First-principles data

We ran PBEsol on HSE06 geometries on interstitial Hf in diamond cubic Si (Fd-3m) (charge 0, spin 1, about C3v symmetry, nucleus: Si with 4 Si at 2.33 to 2.35 Å, 4.54 Å from the atom with the most spin, mean of 6 alike) (remark: the ground state is unsure; sensitive to the k-mesh; the isotropic part lacks core polarization) and found that its ²⁹Si a_iso is -11.9 MHz and its anisotropic HF interaction constant b for ²⁹Si (defined by A∥ = a + 2b) is -0.11 MHz.